{"compound": "orthorhombic Cu2LiNaSe2", "space_group": "Immm, No. 71", "system": "+2% (001) biaxial strain", "method": "PBEsol", "distance from Cu to its farthest first-shell neighbor [Å]": 2.259, "relative change in the (001) interplanar spacing [%]": -1.901}
{"compound": "Cu3TaAs2I2", "space_group": "Cmm2", "system": "+0.75% biaxial strain in the (010) plane", "method": "PBEsol", "remark": "doubtful", "distance from Cu to its farthest first-shell neighbor [Å]": 3.075}